HSE06 with spin–orbit coupling predicts that Zn$_{0.9375}$Cd$_{0.0625}$S$_{0.375}$Se$_{0.625}$/Ge$_{0.96875}$Sn$_{0.03125}$, pseudomorphic on Ge(110) (remark: this method failed a lab check: barrier for electrons) has an E$_c$(Ge$_{0.96875}$Sn$_{0.03125}$) - E$_c$(Zn$_{0.9375}$Cd$_{0.0625}$S$_{0.375}$Se$_{0.625}$) of -0.047 eV. r2SCAN+rVV10 predicts that tetragonal ZrAl$_3$(101) on a tetragonal Y$_2$BiO$_2$(103) substrate has a work of separation per unit area of 2.03 J m⁻², a shortest interatomic distance across the interface of 1.89 angstrom and a work function difference (ZrAl$_3$ minus Y$_2$BiO$_2$) of 0.67 eV. r2SCAN+rVV10 predicts that fcc Pb(111) on a hexagonal Ba$_4$Ta$_2$O$_9$(0001) substrate (remark: this method failed a lab check: work of separation) has a work of separation per unit area of 0.62 J m⁻². HSE06 with spin–orbit coupling predicts that In$_{0.3125}$Al$_{0.5}$Ga$_{0.1875}$N/Al$_{0.4375}$Ga$_{0.5625}$N, pseudomorphic on GaN(10$\bar{1}$0) has an E$_c$(Al$_{0.4375}$Ga$_{0.5625}$N) - E$_c$(In$_{0.3125}$Al$_{0.5}$Ga$_{0.1875}$N) of 0.721 eV, a computed band gap of In$_{0.3125}$Al$_{0.5}$Ga$_{0.1875}$N of 2.783 eV and a computed band gap of Al$_{0.4375}$Ga$_{0.5625}$N of 3.911 eV. dielectric-dependent PBE0 predicts that amorphous Sr$_{0.8}$Si$_{0.2}$O$_{1.2}$ on a MoS$_2$ monolayer substrate (remark: a learned potential made the glass; this method failed its lab check) has a computed gate dielectric bandgap of 5.088 eV. r2SCAN+rVV10 predicts that the MgCO$_3$(10$\bar{1}$4) (calcite type)–Ni(111) interface has an interfacial spacing d of 2.18 angstrom. DFT-r2SCAN gives a Sc$_3$CoC$_4$/BeTe(001) stack an interface energy per unit area of 0.10 J m⁻². dielectric-dependent PBE0 predicts that amorphous Sc0.7Mg0.3O0.82N0.35 on GaN (remark: a learned potential made the glass) has a computed gate dielectric bandgap of 4.190 eV. r2SCAN+rVV10 predicts that WSSe/PtSe$_2$ bilayer has an interlayer binding energy of 16.18 meV Å⁻², a vdW gap width of 3.521 angstrom and an interface dipole of -0.104 eV. DFT-r2SCAN gives LaZn5 on GaAs(001) an interface energy per unit area of 0.05 J m⁻². r2SCAN+rVV10 predicts that Imma BaAg2(011) on P21/c La2SiO5(10-1) (remark: this method failed a lab check: work of separation) has a work of separation per unit area of 0.84 J m⁻². r2SCAN with hybrid band edges gives amorphous Tb$_2$Zr$_2$O$_7$ on a GaN substrate (remark: a learned potential made the glass; 4f levels left out) a valence band offset (VBO, hole barrier) of 1.142 eV.